First-principles data

According to r2SCAN meta-GGA, neutral antisite Pd on the As sublattice (8-fold site) in monoclinic Pd2As (Cc) (simulation box of 36 atoms) has a mean radial shift ⟨Δr⟩ of the defect's first neighbours (negative if inward) of 0.081 Å and a maximum host-atom displacement Δr_max of 0.385 Å. According to r2SCAN meta-GGA, neutral antisite In on the Al sublattice (site 4 of 9) in triclinic InAl9Sb10 (P1) (simulation box of 40 atoms) has a mean radial shift ⟨Δr⟩ of the defect's first neighbours (negative if inward) of 0.110 Å and a maximum host-atom displacement Δr_max of 0.138 Å. According to r2SCAN meta-GGA, a neutral vacancy on the Ga sublattice (next to 2 N) in monoclinic GaAlNP (Cm) (simulation box of 36 atoms) (remark: doubtful: a label or description may not fit the structure that was computed) has a mean radial shift ⟨Δr⟩ of the defect's first neighbours (negative if inward) of 0.398 Å. According to r2SCAN meta-GGA, a neutral N vacancy (site 4 of 6) in Sc3GaAl2N6 (Pm) (24-atom cell) has a mean radial shift ⟨Δr⟩ of the defect's first neighbours (negative if inward) of 0.032 Å and a maximum host-atom displacement Δr_max of 0.273 Å. According to r2SCAN meta-GGA, a neutral vacancy on the P sublattice in monoclinic CsRbAuP (P21/m) (simulation box of 32 atoms) has a mean radial shift ⟨Δr⟩ of the defect's first neighbours (negative if inward) of -0.060 Å and a maximum host-atom displacement Δr_max of 0.366 Å. According to r2SCAN+D3(BJ), a neutral Se vacancy (site 3 of 4) in Hf3PtS4Se4 (Cm) (24-atom cell) has a mean radial shift ⟨Δr⟩ of the defect's first neighbours (negative if inward) of 0.213 Å and a maximum host-atom displacement Δr_max of 0.480 Å. According to rVV10, a neutral vacancy on the Mo sublattice (site 1 of 2) in orthorhombic TaNbMo2S8 (Pmm2) (simulation box of 24 atoms) has a mean radial shift ⟨Δr⟩ of the defect's first neighbours (negative if inward) of 0.041 Å and a maximum host-atom displacement Δr_max of 0.076 Å. According to r2SCAN meta-GGA, neutral antisite Zr on the Mg sublattice in orthorhombic MgZr3N (Cmcm) (simulation box of 30 atoms) has a mean radial shift ⟨Δr⟩ of the defect's first neighbours (negative if inward) of -0.003 Å and a maximum host-atom displacement Δr_max of 0.086 Å. According to r2SCAN meta-GGA, neutral antisite N on the C sublattice (next to 6 Ta) in trigonal Ta4WC2N3 (P3m1) (simulation box of 40 atoms) has a mean radial shift ⟨Δr⟩ of the defect's first neighbours (negative if inward) of 0.008 Å and a maximum host-atom displacement Δr_max of 0.012 Å. At the r2SCAN meta-GGA level, neutral antisite Bi on the Pd sublattice in tetragonal La2Pd2Bi (P4/mbm) (simulation box of 30 atoms) shows a mean radial shift ⟨Δr⟩ of the defect's first neighbours (negative if inward) of 0.148 Å and a maximum host-atom displacement Δr_max of 0.236 Å. According to r2SCAN meta-GGA, a neutral vacancy on the Hf sublattice in monoclinic HfPd5Cu2 (C2/m) (simulation box of 32 atoms) has a mean radial shift ⟨Δr⟩ of the defect's first neighbours (negative if inward) of -0.011 Å and a maximum host-atom displacement Δr_max of 0.053 Å. At the r2SCAN meta-GGA level, a neutral vacancy on the Cr sublattice in rhombohedral RbCrC2O6 (R-3) (simulation box of 40 atoms) shows a mean radial shift ⟨Δr⟩ of the defect's first neighbours (negative if inward) of 0.254 Å and a maximum host-atom displacement Δr_max of 0.404 Å.